{"compound": "rhombohedral boron nitride", "system": "T = 300 K", "method": "r²SCAN+rVV10", "median heat-carrier speed in the most thermally conductive direction [km s⁻¹]": 10, "median phonon lifetime (heat-carrying modes, κ_max direction) [ps]": 7.1}
{"compound": "CN", "space_group": "Pnnm, No. 58", "system": "T = 600 K", "method": "r2SCAN", "median heat-carrier speed in the most thermally conductive direction [km s⁻¹]": 7.7, "median phonon lifetime (heat-carrying modes, κ_max direction) [ps]": 5.1}
{"compound": "aluminum monotelluride", "space_group": "C2/m, No. 12", "system": "T = 600 K", "method": "r²SCAN+rVV10", "median heat-carrier speed in the most thermally conductive direction [km s⁻¹]": 1.4, "median phonon lifetime (heat-carrying modes, κ_max direction) [ps]": 13}
{"compound": "Cs2Sn2O3", "space_group": "Pnma, No. 62", "system": "T = 300 K", "method": "r²SCAN+rVV10", "median heat-carrier speed in the most thermally conductive direction [km s⁻¹]": 1.6, "median phonon lifetime (heat-carrying modes, κ_max direction) [ps]": 12}
{"compound": "BaCuScSe3", "space_group": "Cmcm, No. 63", "system": "T = 300 K", "method": "r2SCAN", "median vg (heat carriers, lowest-κ direction) [km s⁻¹]": 1.7, "median τph (heat carriers, lowest-κ direction) [ps]": 16}
{"compound": "SrCu(SeO3)2", "space_group": "C2/c", "system": "at 300 K", "method": "r2SCAN", "median heat-carrier speed in the most thermally conductive direction [km s⁻¹]": 1.7, "median phonon lifetime (heat-carrying modes, κ_max direction) [ps]": 4.9}
{"compound": "Eu3As2S8", "space_group": "R-3c, No. 167", "system": "T = 300 K", "method": "r²SCAN+rVV10", "median vg (heat carriers, lowest-κ direction) [km s⁻¹]": 0.94, "median τph (heat carriers, lowest-κ direction) [ps]": 1.6}
{"compound": "1T-hafnium disulfide", "space_group": "P-3m1, No. 164", "system": "T = 300 K", "method": "r²SCAN+rVV10", "median vg (heat carriers, lowest-κ direction) [km s⁻¹]": 1.4, "median τph (heat carriers, lowest-κ direction) [ps]": 81}
{"compound": "AlSbSe4", "space_group": "C2/m, No. 12", "system": "T = 300 K", "method": "r²SCAN+rVV10", "median vg (heat carriers, lowest-κ direction) [km s⁻¹]": 1.2, "median τph (heat carriers, lowest-κ direction) [ps]": 61}
{"compound": "ScAlSe3", "space_group": "Pnma, No. 62", "system": "T = 600 K", "method": "r²SCAN+rVV10", "median vg (heat carriers, lowest-κ direction) [km s⁻¹]": 1.6, "median τph (heat carriers, lowest-κ direction) [ps]": 34}
{"compound": "ZrGeSeS3", "space_group": "Cmc21, No. 36", "system": "T = 300 K", "method": "r²SCAN+rVV10", "median heat-carrier speed in the most thermally conductive direction [km s⁻¹]": 2.2, "median phonon lifetime (heat-carrying modes, κ_max direction) [ps]": 16}
{"compound": "La2CuP2O", "space_group": "C2/m", "system": "at 300 K", "method": "r2SCAN", "median vg (heat carriers, lowest-κ direction) [km s⁻¹]": 1.8, "median τph (heat carriers, lowest-κ direction) [ps]": 15}